Simulation summary

Q: What does revTPSS give for ordered Cd0.5Hg0.5S0.5Se0.5 (space group P2221, #17) (remark: doubtful: it includes the strain energy of another functional's geometry)?
A: The energy relative to the Pmm2 order is -0.067 meV/atom.

Q: What does DFT (LDA) give for Ta5VRhNi intermetallic (space group P1, #1) (P1 configuration, 58% heteroatomic pairs) (remark: doubtful: it includes the strain energy of another functional's geometry)?
A: The energy relative to the Pmm2 order is 4.801 meV/atom.

Q: What does vdW-DF give for MoSi3C4 (space group Fmm2, #42) (atomic ordering with Amm2 symmetry) (remark: doubtful: it includes the strain energy of another functional's geometry)?
A: The energy relative to the Pmm2 order is 73.27 meV/atom.

Task: estimate the DFT-PBEsol result for Al2In2NPAs2 (space group Amm2, #38).
Answer: energy relative to the Pmm2 order -11.06 meV/atom

Q: What does PET-OMat-S+D3(BJ) (machine-learned potential) give for ordered In0.25Al0.75As (space group Pc, #7)?
A: The energy relative to the Pmm2 order is 1.090 meV/atom.

Task: estimate the vdW-DF result for MoCu3RuNi3 (space group Aem2) (remark: doubtful: it includes the strain energy of another functional's geometry).
Answer: energy relative to the Pmm2 order -50.29 meV/atom

Task: estimate the optB88-vdW result for Mo3VS8 (space group Cmcm) (remark: doubtful: it includes the strain energy of another functional's geometry).
Answer: energy relative to the Pmm2 order 1.963 meV/atom

Q: What does DFT (LDA) give for ordered YSc0.5Ga0.5N2 (space group Fmmm, #69) (remark: doubtful: it includes the strain energy of another functional's geometry)?
A: The energy relative to the Pmm2 order is 5.776 meV/atom.

Task: estimate the HISS result for BeZnSeTe (space group I-4m2, #119) (remark: doubtful: it includes the strain energy of another functional's geometry).
Answer: energy relative to the Pmm2 order 6.720 meV/atom

Task: estimate the DFT (LDA) result for ordered Ga0.5Al0.5As0.25Sb0.75 (space group Fmm2, #42) (atomic ordering with Aem2 symmetry) (remark: doubtful: it includes the strain energy of another functional's geometry).
Answer: energy relative to the Pmm2 order -2.997 meV/atom

Task: estimate the DFT-HSE06 result for ordered Zn0.75Hg0.25Se (space group Pmm2, #25) (atomic ordering with Pm symmetry).
Answer: energy relative to the Pmm2 order 0.032 meV/atom

Task: estimate the Stillinger-Weber (force field) result for ordered CdS0.25Se0.25Te0.5 (space group Amm2, #38).
Answer: energy relative to the Pmm2 order 1.162 meV/atom